{"compound": "3C-carborundum(110) surface", "space_group": "F-43m, no. 216", "system": "10.8 Å layer with hydrogen surface passivation", "method": "HSE06@PBE", "electron affinity [eV]": 2.95}
{"compound": "cotunnite-type calcium dihydride(010) surface", "system": "8.9 Å thick film", "method": "HSE06@PBE", "electron affinity [eV]": 0.87}
{"compound": "Hg3S2Te", "space_group": "P3m1", "system": "(11-20) surface, 6.6 Å film", "method": "PBE+D3(BJ)", "electron affinity [eV]": 4.49}
{"compound": "SnGeS2", "space_group": "P21/m", "system": "sheet, 2 layers", "method": "LDA", "electron affinity [eV]": 4.22}
{"compound": "zirconium titanate(100) surface", "space_group": "I-4m2, no. 119", "system": "7.7 Å thick film", "method": "LDA", "electron affinity [eV]": 4.11}
{"compound": "marcasite-type iron diselenide(010) surface", "system": "17.4 Å thick film", "method": "PBEsol", "remark": "doubtful", "electron affinity [eV]": 4.83}
{"compound": "GaAsP₂Se₆", "space_group": "R3, no. 146", "system": "2D form, 2-layer slab", "method": "r2SCAN+rVV10", "electron affinity [eV]": 4.38}
{"compound": "hafnium(IV) telluride(001) surface", "space_group": "Fd-3m, no. 227", "system": "11.3 Å thick film", "method": "PBEsol", "electron affinity [eV]": 5.08}